Calculated properties

1. cesium ytterbium aluminum telluride (CsYbAlTe3) [Cmcm]: r2SCAN+rVV10 real part of the dielectric constant at a wavelength of 633 nm 6.2, imaginary part of the dielectric function at 633 nm 1.2